Simulation summary

| compound | symmetry | system | method | remark | result |
|---|---|---|---|---|---|
| tetragonal Zr3GeO8 | No. 121 | Re replacing Zr (4-fold site), 16.7% Re doping | r2SCAN+D3(BJ)-ATM | - | total spin magnetic moment of the cell 3 Bohr magnetons |
| Ca2Pt3InAl4 | P-4m2 | neutral In interstitial, 30-atom cell | DFT (r2SCAN) | - | DOS near EF (about ±0.4 eV) 0.403 states/eV per atom |
| monoclinic BaAgInP2 (barium silver indium phosphide) | No. 12 | (110) surface, 8.1-Å-thick slab | HSE12 | - | theoretical band gap 1.63 eV |
| hexagonal ScPt3Al2 intermetallic | No. 194 | neutral Pt antisite on the Sc site, 48 atoms/cell | hybrid DFT (HSE06) | - | DOS near EF (about ±0.4 eV) 0.228 states/eV per atom |
| cobaltite (CoAsS) | - | (010) surface, 5.5-Å-thick slab | hybrid DFT (HSE06) | - | average nearest-neighbor distance 2.195 Å; separation of the film's two opposite outermost atomic planes 3.959 Å; minimum distance between any two atoms 2.154 Å |
| Y2CI2 | P-3m1 | sheet, 1 layer | r2SCAN+D3(BJ) | - | ionization potential 5.35 eV |
| Ta2Se | P4/nmm | Fe substituting for Ta (14-fold site), 1 in 16 | PET-OMat-S (machine-learned potential) | doubtful: it includes the strain energy of another functional's geometry | substitution energy 1.13 eV |
| rhombohedral Ni3Cu3Al2 intermetallic | No. 160 | Ag replacing Cu (next to 4 Al, 1 Cu and 3 Ni), on 1 of 12 sublattice sites | rMS-RPBEl | doubtful: it includes the strain energy of another functional's geometry | substitution energy 0.73 eV |
| B20 NiSi | - | Rh replacing Ni, on 1 of 16 sublattice sites | PET-OMat-S (machine-learned potential) | - | substitution energy -0.68 eV |
| Ba2Bi2O2Te3 | C2/m | neutral Te vacancy (6-fold site), 27-atom cell | DFT (r2SCAN) | - | mean outward NN displacement Δr around the defect -0.298 Å; maximum change in position of a host atom 0.375 Å |
| trigonal CaAu2AgAl2 intermetallic | No. 164 | (10-10) surface, 7.7-Å-thick slab | DFT (r2SCAN) | - | theoretical band gap 0.00 eV |
| Na2SnBr4 | Cmmm | neutral Br vacancy (5-fold site), 28-atom cell, from the pure elements | optB86b-vdW | doubtful: it includes the strain energy of another functional's geometry | E_form 3.68 eV |
| monoclinic Ag2CdSnTeS2Se | No. 8 | - | TASK | - | theoretical band gap 0.82 eV |
| tetragonal Mn2Fe2Co intermetallic | No. 139 | neutral Co antisite on the Fe site, 25 atoms/cell | DFT (r2SCAN) | - | DOS near EF (about ±0.4 eV) 0.547 states/eV per atom; spin polarisation in the vicinity of the Fermi level 29.50 %; total spin magnetic moment of the cell 49.41 Bohr magnetons; largest atomic spin magnetic moment 3.099 Bohr magnetons |
| tetragonal Ni8Al intermetallic | No. 139 | (001) surface, 5.2-Å-thick slab | optPBE-vdW | doubtful: it includes the strain energy of another functional's geometry | surface energy 2.30 J/m² |
| MgAg2In | Fm-3m | Pt substituting for Ag, 1 in 16 | DFT (r2SCAN) | doubtful | DOS near EF (about ±0.4 eV) 0.220 states/eV per atom |
| VO (vanadium oxide) | - | (11-20) thin film, approximately 9 Å thick | DFT (PBEsol) | doubtful | work function φ 3.60 eV |
| monoclinic MoReS3Se | No. 10 | 2D sheet, 4-layer | DFT (r2SCAN) | - | DOS near EF (about ±0.2 eV) 0.487 states/eV per atom |
| WNi6Ga | P4/mmm | neutral Ga vacancy, 32-atom cell | DFT (r2SCAN) | - | mean outward NN displacement Δr around the defect -0.023 Å; maximum change in position of a host atom 0.033 Å |
| tetragonal Pt4Si (platinum silicide) | No. 129 | - | DFT-LDA | doubtful | DOS near EF (about ±0.2 eV) 0.602 states/eV per atom |
| trigonal Pt2ZnGe2 (platinum zinc germanide) | No. 164 | (10-10) surface, 11.2-Å-thick slab | r2SCAN+SOC | - | surface energy 1.14 J/m² |
| orthorhombic Cu3SbSe4 | No. 31 | Bi replacing Se (site 1 of 3), on 1 of 16 sublattice sites | hybrid DFT (HSE06) | doubtful: it includes the strain energy of another functional's geometry | substitution energy 2.02 eV |
| hexagonal MoRuGe (molybdenum ruthenium germanide) | No. 187 | (11-20) surface, 4.2-Å-thick slab | DFT (PBEsol) | - | surface energy 2.33 J/m² |
| 211 MAX phase Nb2AlC | - | Li replacing Al, on 1 of 8 sublattice sites | hybrid DFT (HSE06) | doubtful | substitution energy 1.73 eV |